Computed values

HfAgGe2 (P4/nmm) by PBEsol -> electronic density of states near the Fermi level (within about 0.2 eV) 0.391 states/eV per atom, shear modulus (VRH average) 65.86 GPa, Young's modulus (Voigt–Reuss–Hill average) 168.0 GPa, c11 198.5 GPa, c12 107.9 GPa, c13 85.94 GPa